DFT results

With RPBE//rev-vdW-DF2, we obtain for CO on F-precovered Ru(0001) (11.8 F/nm²) (1.02 nm² surface supercell) (remark: the same calculation in rev-vdW-DF2 missed its lab check on clean surfaces) an adsorption energy (negative if bound) of -0.88 eV and a change in adsorption energy from the clean surface (positive if weaker) of 0.77 eV.
With r2SCAN+rVV10//rev-vdW-DF2, we obtain for SiCl4 adsorbed on Si-terminated PtSi(011) (axes b < a < c) precovered with 5.7 Cl per nm² (1.58 nm² cell) (remark: the same calculation in rev-vdW-DF2 missed its lab check on clean surfaces; the surface itself rearranges) an adsorption energy (negative if bound) of -0.32 eV and a change in adsorption energy from the clean surface (positive if weaker) of 0.12 eV.
Calculations on CH3C(CH2)CH3(ads) on NiAl(100) with Al termination with RPBE//rev-vdW-DF2 (remark: the same calculation in rev-vdW-DF2 missed its lab check) yield an adsorption energy (negative if bound) of -0.68 eV and a formation energy (against CH4(g) and H2(g)) of 3.00 eV.
With r2SCAN+rVV10, we obtain for MoO2Cl2 adsorbed on AlN(10-10), with one NH2 on each top Al and one H on each top N (coverage 1.08 per nm², intact) (remark: not checked against measurements) an adsorption energy (negative if bound) of -1.63 eV.
With RPBE-D3//r2SCAN+rVV10, we obtain for ClF3 on the aminated (001) surface of monoclinic HfO2, carrying 3.8 bridging NH2 and 3.8 bridging OH groups per nm² (undissociated, 0.95 molecules/nm²) (remark: not checked against measurements; the surface is metastable, as it has a lower form; at best metastable, as a reacted form is lower in r2SCAN+rVV10) an adsorption energy (negative if bound) of -0.58 eV.
With RPBE-D3//r2SCAN+rVV10, we obtain for Ta(NtBu)(NEt2)3 adsorbed on fluorinated rutile SnO2(110), with 4.7 terminal F and 4.7 bridging F per nm² (undissociated, 0.58 molecules/nm²) (remark: not checked against measurements; the gap nearly closes, so it's sensitive to the cell and method; depends on the slab's thickness) an adsorption energy (negative if bound) of -2.67 eV.
Calculations on CO on CO-precovered Ir(211) (precoverage 9.1 nm⁻²) (1.09 nm² surface supercell) with RPBE//rev-vdW-DF2 (remark: the same calculation in rev-vdW-DF2 missed its lab check on clean surfaces) yield an adsorption energy (negative if bound) of -0.88 eV and a change in adsorption energy from the clean surface (positive if weaker) of 1.26 eV.
Calculations on HBr on the clean SrO-terminated tetragonal SrTiO3(001) surface (undissociated, 0.83 molecules/nm²) with ωB97M-V//r2SCAN+rVV10 (remark: not checked against measurements; the real surface's reconstruction is left out; at best metastable, as a reacted form is lower in r2SCAN+rVV10) yield an adsorption energy (negative if bound) of -0.37 eV.
With rev-vdW-DF2, we obtain for Al(MeCp)Cl2 adsorbed on Al-terminated D023-ZrAl3(110) (remark: this method missed its lab check) an adsorption energy (negative if bound) of -2.39 eV and a formation energy (against Al(s), CH4(g), HCl(g) and H2(g)) of 1.71 eV.
Calculations on CH3CH2I on Rh(111) with 3.0 preadsorbed CH2CHCH2 per nm² (1.01 nm² surface supercell) with rev-vdW-DF2 (remark: this method missed its lab check on clean surfaces) yield an adsorption energy (negative if bound) of -0.98 eV and a change in adsorption energy from the clean surface (positive if weaker) of 0.36 eV.
With RPBE//rev-vdW-DF2, we obtain for Ti(CH3)Cl3 adsorbed on Si-terminated C54-TiSi2(111) precovered with 5.9 I per nm² (1.36 nm² cell) (remark: the same calculation in rev-vdW-DF2 missed its lab check on clean surfaces; an adsorbed state may be short-lived; the layer has a lower arrangement that the search missed) an adsorption energy (negative if bound) of 0.47 eV.
Calculations on dicobalt hexacarbonyl tert-butylacetylene adsorbed on amorphous Al2O3 with 7.2 F per nm² (coverage 0.45 per nm², intact) with RPBE-D3//r2SCAN+rVV10 (remark: not checked against measurements; one small patch, and a learned potential made the glass; the surface is metastable, as it has a lower form) yield an adsorption energy (negative if bound) of -1.04 eV.